First-principles data

Crystal; Case; Functional; Remark; Increase in I_IR per cell, reported as one line of the same peak amplitude [km/mol]
amorphous SiO₂ surface model (OH coverage = 4.1 nm⁻²); gain peak (mostly the O-C stretch of CH2 bonded to C and O) in the infrared difference spectrum (after less before, reacting groups only, field normal to the surface, 20 cm-1 line width) of the step O-H* + SiMe3(OEt) → O-SiMe2(OEt)* + CH4, 1.5 nm² cell; r2SCAN+rVV10; "not checked against measurements; one small patch, and a learned potential made the glass; the product may have lower forms"; 4.8
silicon (100)-(2×1) surface with one OH group and one hydrogen atom per dimer and the groups lined up on one side of the row; gain peak (mostly the symmetric C-H stretch of CH3 bonded to Si) in the infrared difference spectrum (after less before, reacting groups only, field normal to the surface, 20 cm-1 line width) of the step O-H* + SiMe3(NMe2) → O-SiMe3* + HNMe2, 1.2 nm² cell; r2SCAN+rVV10; "not checked against measurements; the product may have lower forms"; 2.7
β-Si₃N₄(10-10) with NH₂ and NH coverages of 4.5 and 4.5 nm⁻²; "gain peak (mostly the N-H stretch of NH bonded to two Si; the higher in wavenumber of 2 such) in the infrared difference spectrum (after less before, reacting groups only, field normal to the surface, 20 cm-1 line width) of the step N-H* + Hf(NMe2)4 → N-Hf(NMe2)3* + HNMe2, 1.3 nm² cell"; r2SCAN+rVV10; "not checked against measurements; the product may have lower forms"; 23